DFT results

According to vdW-DF2, iridium incorporated on the cobalt sublattice in Bi2CoHf4 [C2/c] (substituted fraction x = 1/4) has a density of states within about 0.4 eV of the Fermi level of 0.759 states/eV per atom.